Simulation summary

cubic CdS(110) on a cubic BAs(110) substrate | r2SCAN+rVV10 with HSE06 band edges | valence band offset E<sub>v</sub>(CdS) − E<sub>v</sub>(BAs) -1.74 eV | conduction band offset E<sub>c</sub>(CdS) − E<sub>c</sub>(BAs) -1.38 eV
monoclinic Nb<sub>2</sub>O<sub>5</sub>(100) on a monoclinic ScAl<sub>3</sub>N<sub>4</sub>(010) [wurtzite (11-20)] substrate | r2SCAN+rVV10 with HSE06 band edges | valence band offset E<sub>v</sub>(Nb<sub>2</sub>O<sub>5</sub>) − E<sub>v</sub>(ScAl<sub>3</sub>N<sub>4</sub>) -0.706 eV | conduction band offset E<sub>c</sub>(Nb<sub>2</sub>O<sub>5</sub>) − E<sub>c</sub>(ScAl<sub>3</sub>N<sub>4</sub>) -1.64 eV
orthorhombic BiGaO<sub>3</sub>(100) on a cubic Sc<sub>2</sub>O<sub>3</sub>(100) substrate | r2SCAN+rVV10 with HSE06 band edges | valence band offset E<sub>v</sub>(BiGaO<sub>3</sub>) − E<sub>v</sub>(Sc<sub>2</sub>O<sub>3</sub>) 1.51 eV | conduction band offset E<sub>c</sub>(BiGaO<sub>3</sub>) − E<sub>c</sub>(Sc<sub>2</sub>O<sub>3</sub>) -1.24 eV
cubic BaSnO<sub>3</sub>(110) on an orthorhombic BiInO<sub>3</sub>(010) substrate, fit 2 | r2SCAN+rVV10 with HSE06 band edges | valence band offset E<sub>v</sub>(BaSnO<sub>3</sub>) − E<sub>v</sub>(BiInO<sub>3</sub>) -0.864 eV | conduction band offset E<sub>c</sub>(BaSnO<sub>3</sub>) − E<sub>c</sub>(BiInO<sub>3</sub>) -2.12 eV
F-43m CdSe(110) on P-4m2 CdZnTe2(112) [zincblende (110)] | r2SCAN+rVV10 with HSE06 band edges | valence band offset E<sub>v</sub>(CdSe) − E<sub>v</sub>(CdZnTe<sub>2</sub>) -0.820 eV | conduction band offset E<sub>c</sub>(CdSe) − E<sub>c</sub>(CdZnTe<sub>2</sub>) -0.959 eV
orthorhombic BiF<sub>3</sub>(101) on a cubic Ge(111) substrate | r2SCAN+rVV10 with HSE06 band edges | valence band offset E<sub>v</sub>(BiF<sub>3</sub>) − E<sub>v</sub>(Ge) -5.12 eV
Pm-3m SrTiO3(110) on Cmc21 Sr2Nb2O7(010) | r2SCAN+rVV10 with HSE06 band edges | valence band offset E<sub>v</sub>(SrTiO<sub>3</sub>) − E<sub>v</sub>(Sr<sub>2</sub>Nb<sub>2</sub>O<sub>7</sub>) 0.811 eV | conduction band offset E<sub>c</sub>(SrTiO<sub>3</sub>) − E<sub>c</sub>(Sr<sub>2</sub>Nb<sub>2</sub>O<sub>7</sub>) 0.0944 eV
TiO<sub>2</sub>(101) [P4<sub>2</sub>/mnm] on a monoclinic ZnSiO<sub>3</sub>(100) substrate | r2SCAN+rVV10 with HSE06 band edges | valence band offset E<sub>v</sub>(TiO<sub>2</sub>) − E<sub>v</sub>(ZnSiO<sub>3</sub>) 1.43 eV | conduction band offset E<sub>c</sub>(TiO<sub>2</sub>) − E<sub>c</sub>(ZnSiO<sub>3</sub>) -0.748 eV
hexagonal BeO(10-10) on a cubic Ge(111) substrate, fit 2 | r2SCAN+rVV10 with HSE06 band edges | valence band offset E<sub>v</sub>(BeO) − E<sub>v</sub>(Ge) -4.54 eV | conduction band offset E<sub>c</sub>(BeO) − E<sub>c</sub>(Ge) 4.39 eV
cubic BaSnO<sub>3</sub>(100) on a tetragonal ThOTe(001) substrate | r2SCAN+rVV10 with HSE06 band edges | valence band offset E<sub>v</sub>(BaSnO<sub>3</sub>) − E<sub>v</sub>(ThOTe) -0.447 eV | conduction band offset E<sub>c</sub>(BaSnO<sub>3</sub>) − E<sub>c</sub>(ThOTe) 1.60 eV
hexagonal CdBr<sub>2</sub>(0001) [4H polytype] on an orthorhombic Ag<sub>2</sub>BaSnS<sub>4</sub>(010) substrate | r2SCAN+rVV10 with HSE06 band edges | valence band offset E<sub>v</sub>(CdBr<sub>2</sub>) − E<sub>v</sub>(Ag<sub>2</sub>BaSnS<sub>4</sub>) -2.50 eV | conduction band offset E<sub>c</sub>(CdBr<sub>2</sub>) − E<sub>c</sub>(Ag<sub>2</sub>BaSnS<sub>4</sub>) 0.0705 eV
tetragonal ZrO<sub>2</sub>(100) on a cubic GaN(110) substrate | r2SCAN+rVV10 with HSE06 band edges | valence band offset E<sub>v</sub>(ZrO<sub>2</sub>) − E<sub>v</sub>(GaN) -1.37 eV | conduction band offset E<sub>c</sub>(ZrO<sub>2</sub>) − E<sub>c</sub>(GaN) 1.32 eV; vs lab value: the interface of GaN with ZrO2: valence band offset = 1 eV (GaN's edge is the higher, film, ZrO2 by atomic layer deposition, XPS), conduction band offset = 1.2 eV (ZrO2's edge is the higher, film, ZrO2 by atomic layer deposition, XPS)
cubic InP(100) on a tetragonal Ga<sub>2</sub>Te<sub>5</sub>(121) substrate | r2SCAN+rVV10 with HSE06 band edges | valence band offset E<sub>v</sub>(InP) − E<sub>v</sub>(Ga<sub>2</sub>Te<sub>5</sub>) 0.203 eV | conduction band offset E<sub>c</sub>(InP) − E<sub>c</sub>(Ga<sub>2</sub>Te<sub>5</sub>) 0.0901 eV
tetragonal BaHfN<sub>2</sub>(001) on a tetragonal BaS<sub>3</sub>(100) substrate | r2SCAN+rVV10 with HSE06 band edges | valence band offset E<sub>v</sub>(BaHfN<sub>2</sub>) − E<sub>v</sub>(BaS<sub>3</sub>) 1.81 eV | conduction band offset E<sub>c</sub>(BaHfN<sub>2</sub>) − E<sub>c</sub>(BaS<sub>3</sub>) 1.50 eV
orthorhombic SrHfO<sub>3</sub>(010) on an orthorhombic FeP<sub>2</sub>(101) substrate | r2SCAN+rVV10 with HSE06 band edges | valence band offset E<sub>v</sub>(SrHfO<sub>3</sub>) − E<sub>v</sub>(FeP<sub>2</sub>) -2.58 eV | conduction band offset E<sub>c</sub>(SrHfO<sub>3</sub>) − E<sub>c</sub>(FeP<sub>2</sub>) 1.55 eV
tetragonal ScPO<sub>4</sub>(110) on a TiO<sub>2</sub>(100) [P4<sub>2</sub>/mnm] substrate, fit 2 | r2SCAN+rVV10 with HSE06 band edges | valence band offset E<sub>v</sub>(ScPO<sub>4</sub>) − E<sub>v</sub>(TiO<sub>2</sub>) -0.790 eV | conduction band offset E<sub>c</sub>(ScPO<sub>4</sub>) − E<sub>c</sub>(TiO<sub>2</sub>) 2.54 eV
tetragonal MgF<sub>2</sub>(100) on a tetragonal CaCrO<sub>4</sub>(100) substrate | r2SCAN+rVV10 with HSE06 band edges | valence band offset E<sub>v</sub>(MgF<sub>2</sub>) − E<sub>v</sub>(CaCrO<sub>4</sub>) -2.58 eV | conduction band offset E<sub>c</sub>(MgF<sub>2</sub>) − E<sub>c</sub>(CaCrO<sub>4</sub>) 3.49 eV
Fm-3m Mg2Ge(110) on Pm-3m Ca3PN(110) | r2SCAN+rVV10 with HSE06 band edges | valence band offset E<sub>v</sub>(Mg<sub>2</sub>Ge) − E<sub>v</sub>(Ca<sub>3</sub>PN) -0.380 eV | conduction band offset E<sub>c</sub>(Mg<sub>2</sub>Ge) − E<sub>c</sub>(Ca<sub>3</sub>PN) -1.58 eV
trigonal La<sub>2</sub>O<sub>2</sub>S(01-11) on a monoclinic Ca<sub>3</sub>WO<sub>6</sub>(001) substrate | r2SCAN+rVV10 with HSE06 band edges | valence band offset E<sub>v</sub>(La<sub>2</sub>O<sub>2</sub>S) − E<sub>v</sub>(Ca<sub>3</sub>WO<sub>6</sub>) 1.21 eV | conduction band offset E<sub>c</sub>(La<sub>2</sub>O<sub>2</sub>S) − E<sub>c</sub>(Ca<sub>3</sub>WO<sub>6</sub>) 0.674 eV
R-3c Al2O3(0001) on Immm CsO(011) | r2SCAN+rVV10 with HSE06 band edges | valence band offset E<sub>v</sub>(Al<sub>2</sub>O<sub>3</sub>) − E<sub>v</sub>(CsO) -2.91 eV | conduction band offset E<sub>c</sub>(Al<sub>2</sub>O<sub>3</sub>) − E<sub>c</sub>(CsO) 2.05 eV
orthorhombic LaInO<sub>3</sub>(001) on a cubic PbS(110) substrate | r2SCAN+rVV10 with HSE06 band edges | valence band offset E<sub>v</sub>(LaInO<sub>3</sub>) − E<sub>v</sub>(PbS) -2.48 eV | conduction band offset E<sub>c</sub>(LaInO<sub>3</sub>) − E<sub>c</sub>(PbS) 1.43 eV
Fm-3m CdO(100) on Cmcm Gd3NbO7(010) | r2SCAN+rVV10 with HSE06 band edges (remark: 4f levels left out) | valence band offset E<sub>v</sub>(CdO) − E<sub>v</sub>(Gd<sub>3</sub>NbO<sub>7</sub>) -0.0337 eV | conduction band offset E<sub>c</sub>(CdO) − E<sub>c</sub>(Gd<sub>3</sub>NbO<sub>7</sub>) -3.41 eV
hexagonal AlN(10-10) on a rhombohedral CuGaO<sub>2</sub>(11-20) substrate | r2SCAN+rVV10 with HSE06 band edges | valence band offset E<sub>v</sub>(AlN) − E<sub>v</sub>(CuGaO<sub>2</sub>) -0.318 eV | conduction band offset E<sub>c</sub>(AlN) − E<sub>c</sub>(CuGaO<sub>2</sub>) 2.89 eV
orthorhombic Sb<sub>2</sub>S<sub>3</sub>(100) on a tetragonal ZnAl<sub>2</sub>Se<sub>4</sub>(100) substrate | r2SCAN+rVV10 with HSE06 band edges | valence band offset E<sub>v</sub>(Sb<sub>2</sub>S<sub>3</sub>) − E<sub>v</sub>(ZnAl<sub>2</sub>Se<sub>4</sub>) 0.601 eV | conduction band offset E<sub>c</sub>(Sb<sub>2</sub>S<sub>3</sub>) − E<sub>c</sub>(ZnAl<sub>2</sub>Se<sub>4</sub>) -0.843 eV